Formula & Symmetry & System & Theory & Remark & Result \\
\hline
non-crystalline InGaZnO$_{4}$ & - & In atom (neighbours O at 2.12, 2.13, 2.18 and 2.24 Å; nearest metal Ga at 2.79 Å; 1.79 Å from the defect) with the most spin in its sphere at an O vacancy holding one H (charge 0; as H on metal; the missing O was bonded to 1 In, 1 Ga and 1 Zn; nearest metals Ga at 1.6 Å, In at 1.8 Å, Ga at 2.6 Å, Ga at 3.5 Å and Ga at 3.6 Å) & HSE06 on r2SCAN geometries & not checked against measurements; a learned potential made the glass; the structure isn't a minimum in HSE06; this method's Ga and In couplings were 30 to 70% too small in two measured radicals; the isotropic part lacks core polarization; this form is never the stable one in HSE06 & a$_{iso}$(¹¹⁵In) 2261 MHz; principal ¹¹⁵In hyperfine coupling constant of least magnitude 2170 MHz; ¹¹⁵In hyperfine coupling tensor principal component (intermediate in magnitude) 2176 MHz; ¹¹⁵In hyperfine coupling tensor principal component (largest in magnitude) 2437 MHz \\
clean β2(2×4) reconstruction of GaAs(001) & - & reaction H2(g) → H* + H* (dissociative adsorption) at the two atoms of one dimer (bare As and bare As), one of the top dimers, in-plane cell area 2.55 nm² & RPBE//r2SCAN+rVV10 & not checked against measurements & E$_{ads}$ before reaction (negative = bound) 0.06 eV; reaction energy with the separated reactants as the zero of energy, to the product 1.12 eV \\
the gas-phase dissociative ionization e⁻ + MgCp(NHMe) → Mg(NHMe) + Cp⁺ + 2 e⁻ & - & - & PBE0-D3(BJ)//ωB97X-D3(BJ) & not checked against measurements & thermochemical onset at 0 K 11.68 eV \\
Ta(CH3)Cl adsorbed on N-terminated ε-TaN(10-11) & - & - & rev-vdW-DF2 & this method missed its lab check & formation energy relative to Ta(s), CH$_{4}$(g), HCl(g) and H$_{2}$(g) -1.77 eV \\
the reaction HCOOH* → HCOO* + H* on Ni(111) & - & - & optB88-vdW//rev-vdW-DF2 & not checked against measurements & ΔE of reaction with adsorbates at infinite separation -0.73 eV \\
clean Mo(110) & - & benzotriazole adsorbed, in-plane cell area 1.12 nm² & r2SCAN+rVV10 & - & molecular adsorption energy (negative if bound) -4.09 eV \\
Si$_{0.5}$Ge$_{0.5}$(100)-(2×1) with the dangling bond of each dimer atom saturated by one H & - & reaction SiH3Me → SiH2Me* + H* (opening one of the surface's Si-Ge bonds; SiH3Me = methylsilane), in-plane cell area 1.22 nm² & optB88-vdW//r2SCAN+rVV10 & r2SCAN+rVV10 missed its lab check on barriers; one random arrangement of the alloy & energy barrier with respect to the adsorbed state 1.82 eV; transition-state energy relative to the separated reactants 1.48 eV \\
Si-rich hydrogenated amorphous silicon nitride (a-SiN:H, 13 at.% H, Si$_{52}$N$_{56}$H$_{16}$ supercell) & - & reaction Si-N + NH3 → Si-NH2 + H-N of one molecule with one Si-N bond, at one 1.83 Å bond picked for a low product, with the attacked Si bonded to 3 N and 1 Si, and the leaving N to 3 Si at angles of 114° and 125° to the bond & rev-vdW-DF2 on r2SCAN+rVV10 geometries & the same calculation in r2SCAN+rVV10 missed its lab check on reaction energies; the glass is a bond-switching model & reaction energy relative to the gas-phase molecule and the pristine glass (negative = exothermic) -0.61 eV \\
NH$_{3}$* + Cl* → NH$_{2}$* + HCl* step on the (211) surface of Rh & - & - & r2SCAN+rVV10//rev-vdW-DF2 & the same calculation in rev-vdW-DF2 missed its lab check; only an estimate, as no saddle converged; the slab's lower magnetic state isn't used; a reactant or product has no intact minimum & activation energy relative to the separately adsorbed reactants 1.92 eV \\
a-InGaZnO (In:Ga:Zn = 1:1:2) & - & O atom (bonded to 1 In, 1 Ga and 1 Zn; 3.29 Å from the defect) at interstitial H (charge -1; as a hydroxyl; nearest metals Zn at 2.4 Å, Zn at 2.5 Å, Zn at 2.6 Å, In at 2.8 Å and Zn at 3.1 Å) & LAK on r2SCAN geometries & such values missed their lab check; a learned potential made the glass; it may ionize in a larger cell; metals trap two of the electrons, and in HSE06 such forms are almost never as stable as charge +1 & ¹⁷O quadrupole coupling C_Q (eQV_zz/h) 4.63 MHz \\
α-TeO2 & P41212 & Cr on Te's site & DD-RSH-CAM & a charge may not be stable; this method missed its lab check & max. stable charge state q 2 e \\
substitutional F on the O site in amorphous In-Zn-O (In:Zn = 1:1) & - & at an O site originally bonded to Zn at 1.96 Å, In at 2.09 Å, In at 2.14 Å, Zn at 2.22 Å, Fermi level at the conduction band minimum, against ½F2 and ½O2 & r²SCAN & a learned potential made the glass; not checked against measurements; one site in one model; in a larger cell the conduction band may take its electrons; includes a lasting rearrangement of the glass & ΔE$_{f}$ (charge -1) 1.03 eV \\
alpha-quartz silica & - & $\mathrm{Cu_{i}}$, net spin moment: 1 μB for charge 0, 0 μB for charge -1, metastable defect configuration for charge 0 & DD-r2SCAN & one charge is never the lowest (negative U) & acceptor level (-/0) above E$_{v}$ 5.62 eV; acceptor level (-/0) below E$_{c}$ 4.97 eV \\
cubic Y2O3 & Ia-3 & interstitial Si & r²SCAN & - & Bader charge of the Si atom in charge state +4 3.29 e; Bader charge of the Si atom in charge state +2 1.81 e; Bader charge of the Si atom in charge state 0 0.52 e; Bader charge of the Si atom in charge state -1 0.04 e; Bader charge of the Si atom in charge state -2 -0.66 e \\
clean W(110) & - & MoCl5 adsorbed on a full inhibitor layer of trimethoxy(propyl)silane (bound by Si(nPr)(OMe)3 → SiC5H13O2* + CH2O* + ½ H2; 2.0 per nm²), less one molecule per cell,, surface cell area 1.48 nm², p = 10 Pa & transition-state theory on r2SCAN+rVV10 & not checked against measurements; the reference layer relaxed to a lower form; with estimated vibrations & log10 of the equilibrium fractional coverage by the intact molecule at 400 °C, ignoring reactions 0.0 \\
Pca21-phase HfO$_{2}$ with calcium on 3.12% of its cation sites, 1.56% of its O sites vacant to compensate and a further 1.56% vacant without compensation & - & zero pressure, single Hf$_{31}$CaO$_{62}$ SQS realization, lowest switching path found with all atoms free to move independently, 32 f.u. & DFT-LDA & not checked against measurements; a path that begins at a vacancy wasn't tried & energy barrier to polarisation reversal, ΔE$_{b}$ 53.9 meV per formula unit \\